compound, space group, system, theory, largest strain on filling it with Li [%], capacity on filling it with Li [mAh/g]
O3V2, "Fddd, orthorhombic", element: Li, r2SCAN, 2.8, 87